Simulation summary

Fe on Ga's site with added H near the interface of Al2O3 on GaN(0001), 3.4 Å inside GaN from interface 1, Al2O3/GaN on the (0001) Ga face | DFT-r2SCAN (remark: one site in one model; the passivant doesn't stay bonded at the defect; its depth differs with its charge; not checked against measurements) | E_b(H) at constant q = +1 (vs. free H atom, E_b > 0 means bound): 2.72 eV | H binding energy E_b (free-atom reference, E_F at the GaN VBM, positive = bound): 2.72 eV
an O vacancy with added H near the interface of amorphous Al2O3 on amorphous SiO2, 2.6 Å into the amorphous Al2O3 from interface 1 | DFT-r2SCAN (remark: one site in one model; not checked against measurements) | E_b(H) at constant q = +1 (vs. free H atom, E_b > 0 means bound): 3.69 eV
near-interface V_O–H complex for a-Al2O3 on SnO(001), d_int = 2.7 Å (in SnO, from interface #1) | r2SCAN+rVV10 (remark: one site in one model; includes a wider rearrangement of the stack; an unsure charge correction; the passivant doesn't stay bonded at the defect; not checked against measurements) | E_b(H) at constant q = +1 (vs. free H atom, E_b > 0 means bound): 2.44 eV
C vacancy-H complex in the near-interface region of SiO2 on polar faces of 4H-SiC, 3.8 Å inside 4H-SiC from interface 1, SiO2/4H-SiC on the (0001) Si face | HISS (remark: one site in one model; not checked against measurements) | E_b(H) at constant q = +2 (vs. free H atom, E_b > 0 means bound): 1.96 eV | E_b(H) at constant q = +1 (vs. free H atom, E_b > 0 means bound): 2.77 eV | E_b(H) at constant q = 0 (vs. free H atom, E_b > 0 means bound): 2.49 eV | binding energy with respect to free atomic hydrogen (positive when bound) for E_F at the valence band edge of 4H-SiC: 2.92 eV | E_bind(H) (isolated-atom reference, exothermic positive, E_F at midgap of 4H-SiC): 2.76 eV
interfacial N dangling bond backed by three Ga, with H added, in Si3N4 on the polar faces of GaN, 1.1 Å inside GaN from interface 2, Si3N4/GaN on the (000-1) N face | DFT-r2SCAN (remark: one site in one model; a lower structure may be missing; not checked against measurements) | E_b(H) at constant q = 0 (vs. free H atom, E_b > 0 means bound): 4.83 eV | H binding energy E_b (free-atom reference, E_F at the GaN VBM, positive = bound): 4.83 eV | H binding energy E_b (free-atom reference, positive if bound, E_F at GaN midgap): 4.51 eV | binding energy relative to an isolated H atom with the Fermi level at the conduction band minimum of GaN (positive = bound): 3.33 eV
an O vacancy with added H near the interface of amorphous Al2O3 on β-Ga2O3(-201), 3.1 Å into the amorphous Al2O3 from interface 1 | HISS (remark: one site in one model; not checked against measurements) | E_b(H) at constant q = +1 (vs. free H atom, E_b > 0 means bound): 4.00 eV
N on O's site with added H near the interface of amorphous Al2O3 on amorphous InGaZnO4, 0.6 Å into the amorphous InGaZnO4 from interface 2 | HISS (remark: one site in one model; not checked against measurements) | E_b(H) at constant q = 0 (vs. free H atom, E_b > 0 means bound): 4.56 eV | energy released on binding a free H atom, with the Fermi level at the conduction-band minimum of amorphous InGaZnO4: 3.92 eV
N on Si's site with added H near the interface of Si3N4 on Si(001), 9.0 Å into the Si from interface 2 | DFT-HSE06 (remark: one site in one model; the passivant doesn't stay bonded at the defect; not checked against measurements) | E_b(H) at constant q = 0 (vs. free H atom, E_b > 0 means bound): 3.00 eV | binding energy relative to an isolated H atom with the Fermi level at the Si valence band maximum (positive = bound): 2.89 eV | E_b vs. free H atom (E_F at Si midgap, positive if bound): 3.00 eV | dissociation energy to release a free H atom with the Fermi level at the CBM of Si (positive if bound): 2.75 eV